compound; system; method; remark; ΔE_ads before reaction (negative if bound) [eV]; energy of the product relative to the separated reactants [eV]
otherwise H-covered Si(001)-2×1 with unrebonded SB steps; reaction Si2H6(g) → SiH3* + SiH3* (dissociative adsorption) at two neighbouring atoms of a step's edge (bare Si and bare Si), 4.73 nm² cell; rev-vdW-DF2//r2SCAN+rVV10; not checked against measurements; -0.38; -2.43